orthorhombic NbW3Se8 (Pmm2) / r²SCAN+D3(BJ) / longest distance from Se to its first shell of neighbours: 2.587 Å
PdSeS (Pca21), +1% biaxial strain in the (001) plane / rev-vdW-DF2 / longest distance from Se to its first shell of neighbours: 2.490 Å / strain normal to the (001) plane: -2.447 %
In4SeS3 (P1), +0.75% biaxial strain in the (001) plane / r²SCAN+D3(BJ) / longest distance from Se to its first shell of neighbours: 2.689 Å / strain normal to the (001) plane: -0.260 %